P at the coincidence interface of Ru(0001) with β-Si3N4(0001), one solute atom per 1.58 nm², matched at 25:3 surface cells, rotated by 30°, Si3N4 strained by 2.6% and 2.6% by RPBE (remark: the same calculation in r2SCAN missed its lab check; an idealized interface, with no sites tried inside the Si3N4) => Rice-Wang change in the work of separation per solute atom (negative if embrittling) (solute on the Ru fracture surface) -0.60 eV
amorphous In-Ga-Zn oxide (In:Ga:Zn = 3:1:1), O atom (bonded to 2 In, 1 Ga and 1 Zn; 2.37 Å from the defect) at interstitial H (charge +1; as a hydroxyl; nearest metals In at 2.5 Å, In at 2.8 Å, In at 2.9 Å, In at 3.1 Å and In at 3.1 Å) by HSE06 on r2SCAN geometries (remark: such values missed their lab check; a learned potential made the glass; the sign means little, as η is near 1) => quadrupole coupling C_Q of ¹⁷O 2.82 MHz
4H-silicon carbide in #186, O interstitial paired with a native C interstitial (O(i)–C(i)), 4H polytype, charge +1, spin 1/2, about Cs symmetry, nucleus: C with 1 O at 1.46 Å, 1 C at 1.48 Å and 2 Si at 1.86 Å, 1.48 Å from the atom with the most spin by PBEsol on HSE06 geometries => isotropic ¹³C hyperfine coupling a -14.4 MHz, axial ¹³C hyperfine coupling b (A∥ = a + 2b) 4.56 MHz, net spin on the atom (in its Voronoi cell) 0.047 electrons
baddeleyite-type hafnium oxide, Ni interstitial (Ni(i)) by DD-RSH-CAM (remark: a lower state may be missing; a further charge may be stable; the carriers may be the host's own; a charge may not be stable; this method missed its lab check) => highest stable charge 4 e
interstitial H near the interface of SiO2 on Si(001) under 1.5% biaxial compression, 8.3 Å into the Si from interface 1, bonded to 2 Si at charge +1, bonded to 1 Si at charge -1 by TASK (remark: one site in one model; shallow levels aren't counted) => stable charge with the Fermi level at the VBM of Si 1 e, stable charge with the Fermi level at the CBM of Si -1 e
β-Si3N4(0001) termination carrying 6.0 NH2 + 6.0 NH per nm², surface N atom (bonded to 3 H and Si; donating an H bond to N, donating an H bond to Se; level with the adsorbate-free surface's top heavy atom) beside reacted H2Se (split into HSe (with no bond to the surface) and H (on N)), at a coverage of 0.67/nm² by r2SCAN+rVV10 (remark: other products may be lower) => shortest bond length N-H 1.02 Å, longest bond length N-H 1.09 Å, bond length N-Si 1.82 Å, hydrogen-bond length from H to its acceptor (donated to N) 1.82 Å, hydrogen-bond length from H to its acceptor (donated to Se) 2.10 Å
monoclinic (P21/c) HfO2 with Ti on 9.38% of the cation sites, stress-free, one quasi-random Hf29Ti3O64 cell by DFT-r2SCAN (remark: not checked against measurements) => mean optical permittivity 4.73
1T-HfS2 in P-3m1, Ge on Hf's site by DFT-HSE06 (remark: a charge may not be stable) => highest stable charge 2 e
layered hexagonal (held flat) AlN with Gd on 16.7% of the cation sites, clamped to the wurtzite phase's (0001) plane at +2% biaxial strain, one quasi-random Al40Gd8N48 cell by DFT (LDA) (remark: not checked against measurements) => lattice constant a 3.272 Å, lattice constant c 4.534 Å
SiCl4 adsorbed on an amorphous Al2O3 surface carrying 7.2 F per nm², molecularly adsorbed at 0.90 per nm² by r2SCAN+rVV10 (remark: one small patch, and a learned potential made the glass; the surface is metastable, as it has a lower form) => net Bader charge on the adsorbate 0.03 e, vacuum level shift on adsorption -0.57 eV
Ce-doped m-Hf0.5Zr0.5O2 (P21/c), 12.5 cat% Ce, epitaxially strained to the (001) plane of the polar phase at 0% biaxial strain, in its own lowest-energy orientation, single Hf14Zr14Ce4O64 SQS by DFT-PBEsol (remark: not checked against measurements) => shortest edge of the pseudocubic cell 5.087 Å, middle edge of the pseudocubic cell 5.277 Å, longest edge of the pseudocubic cell 5.325 Å
LaRuGe in #129, structure optimized with r2SCAN by LAK => mean Fermi velocity 3.38 ×10⁵ m/s